Relaxed structures from a DFT study of the reaction SiH3N(CH3)2* → SiH2N(CH3)2* + H* on Si-terminated PtSi(011) (axes b < a < c) precovered with 3.8 PF3 per nm²

They can include metastable forms and reference structures, such as a clean host or a free molecule. Learned potentials proposed many of the starting structures, and made any amorphous part.

A slab (F18P6Pt48Si48), relaxed in rev-vdW-DF2 with the first 48 atoms held:
120
Lattice="13.2958 0 0 -5.9615 11.8844 0 0 0 25" pbc="T T F"
Si 6.135 1.099 6
Si 12.101 1.52 6
Si 1.321 4.07 6
Si 7.286 4.491 6
Si -3.494 7.041 6
Si 2.472 7.462 6
Si 4.988 10.012 6
Si -2.342 10.433 6
Pt 3.877 0.831 6.859
Pt 8.06 2.352 6.859
Pt -0.938 3.802 6.859
Pt 3.245 5.323 6.859
Pt 7.544 6.773 6.859
Pt -1.569 8.294 6.859
Pt 2.729 9.744 6.859
Pt 6.912 11.265 6.859
Pt 10.164 0.376 7.21
Pt 1.167 1.826 7.21
Pt 5.35 3.347 7.21
Pt 9.648 4.797 7.21
Pt 0.535 6.318 7.21
Pt 4.834 7.768 7.21
Pt -4.279 9.289 7.21
Pt 0.019 10.739 7.21
Si 7.906 0.108 8.069
Si 10.422 2.658 8.069
Si 3.091 3.079 8.069
Si 5.607 5.629 8.069
Si -1.723 6.051 8.069
Si 0.793 8.601 8.069
Si 6.758 9.022 8.069
Si -4.021 11.572 8.069
Si 4.608 0.151 9.099
Si 7.124 2.701 9.099
Si -0.206 3.122 9.099
Si 2.31 5.672 9.099
Si 8.275 6.093 9.099
Si -2.505 8.643 9.099
Si 3.461 9.065 9.099
Si 5.977 11.615 9.099
Pt 0.567 0.984 9.958
Pt 4.866 2.433 9.958
Pt 9.049 3.955 9.958
Pt 0.051 5.405 9.958
Pt 4.234 6.926 9.958
Pt 8.533 8.376 9.958
Pt -0.58 9.897 9.958
Pt 3.719 11.347 9.958
Pt 2.113 3.44 10.246
Pt -3.25 10.903 10.243
Pt 6.952 0.437 10.29
Pt 11.205 1.997 10.277
Pt 6.361 4.967 10.285
Pt -2.678 6.383 10.279
Pt 1.582 7.943 10.282
Pt 5.805 9.368 10.256
Si 8.922 1.684 11.016
Si -0.693 7.613 11.007
Si 7.766 10.59 11.031
Si 2.819 1.315 11.133
Si 4.099 4.633 11.089
Si -1.948 4.253 11.289
Si 6.53 7.23 11.255
Si 1.701 10.202 11.302
Si 3.154 7.21 12.234
Si -1.621 10.164 12.249
Si -0.511 1.272 12.262
Si 5.414 1.635 12.274
Si 7.947 4.247 12.259
Si 0.632 4.624 12.327
Si 9.071 7.54 12.3
Si 4.256 10.569 12.301
Pt 10.464 1.056 12.908
Pt 0.861 6.987 12.924
Pt -3.964 9.897 12.852
Pt 7.673 1.924 13.009
Pt 1.444 2.413 13.017
Pt 5.64 4.02 12.99
Pt -1.921 7.835 12.998
Pt 5.117 8.352 12.985
Pt 2.924 4.869 13.147
Pt 9.922 5.331 13.064
Pt 6.555 10.851 13.051
Pt 0.297 11.288 13.137
Pt 3.502 0.454 13.235
Pt 7.214 6.492 13.624
Pt -1.229 3.543 13.656
Pt 2.431 9.498 13.676
Si 3.765 2.746 14.146
Si 9.602 3.008 14.149
Si 4.745 6.155 14.134
Si -0.036 8.963 14.16
Si 7.479 8.975 14.233
Si -4.747 11.857 14.153
Si 8.591 0.079 14.253
Si -1.018 6.015 14.266
P -0.574 3.13 15.786
P 7.569 5.923 15.793
P 3.057 9.068 15.815
P 9.08 1.556 16.196
F 0.89 3.484 16.216
F 7.181 4.469 16.233
P -0.546 7.529 16.201
F 4.557 9.23 16.235
P -5.002 10.368 16.168
F -0.659 1.667 16.345
F 8.998 6.004 16.418
F 2.776 7.649 16.426
F -2.035 7.61 16.736
F 7.62 1.408 16.811
F -1.336 3.877 16.93
F 6.774 6.725 16.881
F 2.414 9.955 16.931
F 6.968 10.741 16.946
F 9.947 0.509 17.037
F 8.718 9.063 17.01
F -3.984 11.284 17.015
F 0.089 6.396 17.141
F 9.466 2.766 17.203
F -0.001 8.696 17.181
